[r2SCAN+rVV10] Pt2Se2ClF3 (P1), using the Pt2Te2ClF3 cell parameters: calculated minimum direct band gap = 2.015 eV
[DD-r2SCANH] BCl3 (P6_3/m): calculated minimum direct band gap = 9.234 eV